Calculations on the (0001) surface of Ni3AuSb8 (R-3) (10.9 Å film) with r2SCAN+rVV10 yield a WF of 4.55 eV.

Calculations on the (110) surface of MgZr3Ti2 (P4/mmm) (8.5 Å film) with r2SCAN meta-GGA yield a WF of 3.75 eV.

With DFT (PBEsol), we obtain for the As2Cd (010) surface (No. 33) (thickness t = 8.5 Å) a WF of 4.83 eV.

Calculations on the Ag3In (10-10) surface (No. 194) (thickness t = 10.2 Å) with PBEsol+D3(BJ) yield a WF of 4.36 eV.

With v2-sregTM, we obtain for a two-dimensional (2D) nanosheet of Ni5Se2Si (No. 139) (3-layer slab) a WF of 4.73 eV.

Calculations on the MnP-type AsRh (100) surface (thickness t = 5.6 Å) with DFT-LDA yield a WF of 5.18 eV.

With rev-vdW-DF2, we obtain for a sheet of HfSeTe (P-3m1) (2 layers) (remark: doubtful) a WF of 4.99 eV.

Calculations on the Cu4Y3Zn2 (110) surface (No. 12) (thickness t = 3.9 Å) with HISS yield a WF of 2.90 eV.

Calculations on the (001) surface of NiSbTe (P213) (9.4 Å film) with N12 yield a WF of 4.14 eV.

With N12, we obtain for the (110) surface of Ag4CuAl3 (P2/m) (7.4 Å film) a WF of 4.24 eV.

Calculations on the GaSbSn2 (110) surface (No. 122) (thickness t = 11.2 Å) with vdW-DF-cx yield a WF of 4.30 eV.

Calculations on the V_Se[0] defect in a sheet of SeSnTeZn (36-atom supercell) with SOGGA (remark: doubtful) yield a WF of 4.55 eV.

With DFT (PBEsol), we obtain for the AlPdZr2 (110) surface (No. 123) (thickness t = 6.4 Å) a WF of 3.93 eV.

With HSE06 hybrid DFT, we obtain for a (11-20)-oriented slab of C4Ta3Ti (t_film ≈ 8 Å, surface ∥ parent {110}_cubic, outermost Ta → W) a WF of 4.47 eV.

With HSEsol, we obtain for the Ge2Ta2Ti (100) surface (No. 127) (thickness t = 13.4 Å) a WF of 4.34 eV.

Calculations on a (010)-oriented slab of Ag5Au6Sn (~9 Å slab cut parallel to {11-20} of the hexagonal parent structure, with Pd occupying the outermost Ag sites) with HSE12 yield a WF of 4.88 eV.

Calculations on the (10-10) surface of WPt5 (R32) (4.2 Å film) with r2SCAN meta-GGA yield a WF of 5.14 eV.

Calculations on the Mg3RhSc4 (110) surface (No. 123) (thickness t = 6.9 Å) with DFT (PBEsol) yield a WF of 3.53 eV.

With r2SCAN meta-GGA, we obtain for the AlC2Mn4Sn (11-20) surface (No. 187) (thickness t = 7.3 Å) (remark: not the ground state; doubtful) a WF of 4.19 eV.

With HSE06 hybrid DFT, we obtain for the Al4CuNi5 (110) surface (No. 123) (thickness t = 8.1 Å) a WF of 4.78 eV.

Calculations on the (110) surface of NbMnFeAl (F-43m) (4.2 Å film) with HSE06 hybrid DFT (remark: doubtful) yield a WF of 4.44 eV.

Calculations on the HfRhSi (010) surface (No. 62) (thickness t = 7.8 Å) with r2SCAN meta-GGA yield a WF of 4.44 eV.

With DFT-LDA, we obtain for the Ag6AlIn (11-20) surface (No. 148) (thickness t = 11.5 Å) a WF of 4.52 eV.

Calculations on the (100) surface of Y3Pd2 (P4/mbm) (7.7 Å film) with r2SCAN+D3(BJ) yield a WF of 3.23 eV.